the reaction RuCl2(CO)3* + Si* → RuCl(CO)3* + SiCl* on Ru(0001) precovered with 12.6 Si per nm², 1.59 nm² cell; rev-vdW-DF2 (remark: the layer has a lower arrangement that the search missed; the barrier may be far too high, as the path may not begin at the reactant's lowest pose; the search may have missed a lower arrangement of the layer); transition-state Ru–Cl bond length for the bond being broken: 2.51 Å; length of the forming Cl-Si bond in the transition state: 3.02 Å; absolute value of the transition-state imaginary frequency, frozen slab: 24 cm^-1; Q_ads^TS (Bader, net): -1.19 e; zero-point energy contribution to the forward activation barrier: -0.01 eV
the reaction RuCl4* → RuCl3* + Cl* on Al-terminated RuAl(100) precovered with 16.7 H per nm², 1.07 nm² cell; rev-vdW-DF2 (remark: the layer rearranges into a higher form than its reference, and a lower one may exist); transition-state Ru–Cl bond length for the bond being broken: 3.11 Å; absolute value of the transition-state imaginary frequency, frozen slab: 125 cm^-1; Q_ads^TS (Bader, net): -2.70 e; zero-point energy contribution to the forward activation barrier: -0.01 eV